We ran SevenNet-l3i5 (machine-learned potential) on Cr2SbTe6 in P-31m (remark: doubtful: it relaxed to a cell whose proportions differ from the given one's by over 8%; without LO-TO splitting) and found that its highest Γ-point phonon frequency is 214 cm-1.